compound; symmetry; functional; remark; calculated band-gap energy [eV]
hexagonal Ag-Co compound AgCo7; P-6m2, hexagonal; HISS; -; 0.00
trigonal Ca3Au2Zn2Sb4 (calcium gold zinc antimonide); P-3m1, trigonal; LDA; -; 0.00
Sn5S2Se2Te; R3m; GW (G0W0 from r²SCAN); doubtful; 0.27
MgLu2O4; Cmce; LDA; -; 3.56